When FrAl(NH2)4 (space group P4/n, tetragonal) is calculated with r2SCAN+rVV10, the ab-plane hole mass is 12 m_e and the c-axis hole effective mass is 4.0 m_e. When C6H13N15O5 (space group P-1, triclinic) is calculated with r2SCAN+rVV10, the m_h* (15° from b) is 9.5 m_e and the hole effective mass at 18 degrees from the direction perpendicular to the bc plane is 28 m_e. When Na3AlS3 (space group P21/c) is calculated with r2SCAN meta-GGA, the m*_h (17° off [10−1]) is 2.3 m_e, the m*_h (24° off [101]) is 4.0 m_e and the hole effective mass along b is 6.0 m_e. When HgCdTe2 (space group Cm, monoclinic) is calculated with r2SCAN+rVV10, the hole effective mass along b is 0.49 m_e, the hole eff. mass (7° from ab-plane normal) is 0.54 m_e and the hole band mass in a direction inclined at 7° to [100] is 0.59 m_e. When YInMo2O8 (space group P-3m1, trigonal) is calculated with r2SCAN+U, the ab-plane hole mass is 6.7 m_e and the c-axis hole effective mass is 1.2 m_e. When Rb3La2AcSe6 (space group C2/m, monoclinic) is calculated with r2SCAN+rVV10, the hole effective mass along b is 0.96 m_e, the effective hole mass parallel to a is 0.97 m_e and the m_h* (⊥ ab plane) is 3.5 m_e. We ran r2SCAN meta-GGA on BaAuScS3 (space group P2_1/m, monoclinic) and found that its hole effective mass along b is 0.31 m_e, its effective hole mass m_h along the reciprocal axis a* is 1.7 m_e and its c-axis hole effective mass is 4.3 m_e. We ran r2SCAN meta-GGA on RbK2ZnH5 (space group I4/mcm) and found that its ab-plane hole mass is 2.9 m_e and its c-axis hole effective mass is 0.91 m_e. We ran r2SCAN+rVV10 on K2SrHgCl6 (space group R3, rhombohedral) and found that its ab-plane hole mass is 3.5 m_e and its c-axis hole effective mass is 2.8 m_e. When La2Cu2O5 (space group C2/c, monoclinic) is calculated with r2SCAN meta-GGA, the hole effective mass along b is 2.2 m_e, the effective hole mass parallel to a is 3.3 m_e and the m_h* (⊥ ab plane) is 38 m_e. We ran r2SCAN+rVV10 on NbBr4 (niobium(IV) bromide) (space group C2/m, monoclinic) and found that its hole effective mass along b is 7.2 m_e and its effective hole mass parallel to a is 30 m_e. When Tl3Sc2USe6 (space group C2/m, monoclinic) is calculated with r2SCAN+rVV10, the hole effective mass at 3 degrees from the direction perpendicular to the bc plane is 9.4 m_e, the hole effective mass along b is 11 m_e and the effective hole mass along a direction tilted 3° from the c axis is 28 m_e.